First-principles data

Task: estimate the r²SCANh result for LuSc3Ga2Al2O12 (R3) (ε_[0001] = +1.2%, uniaxial).
Answer: computed band gap 5.82 eV

Task: estimate the WC result for 4H-ZnS (P63mc) (+1.6% biaxial strain in the (0001) plane, other dimensions held).
Answer: computed band gap 1.71 eV
When unstrained ZnS (4H, P63mc) is measured, the band gap is 3.85 eV.

Task: estimate the DFT (PBE) result for ordered Ge1.5Si1.5N4 (R3) (-3% isotropic strain within the (0001) plane).
Answer: computed band gap 3.34 eV

Task: estimate the HSE06 hybrid DFT result for ScInGa2O6 (R3).
Answer: computed band gap 4.50 eV

Task: estimate the r2SCAN meta-GGA result for Ti6SiSb (P-6m2) (at a pressure of 7.5 GPa).
Answer: computed band gap 0.00 eV

Task: estimate the DFT (PBE) result for SnGeSi (P3m1) (+1.2% uniaxial strain along [0001]).
Answer: computed band gap 0.00 eV

Task: estimate the HSE06@PBE result for GeSn2N4 (Pm).
Answer: computed band gap 1.60 eV

Task: estimate the DFT (PBE) result for Ni4MnCu3 (I4/mmm) (+1% biaxial strain in the (001) plane).
Answer: computed band gap 0.00 eV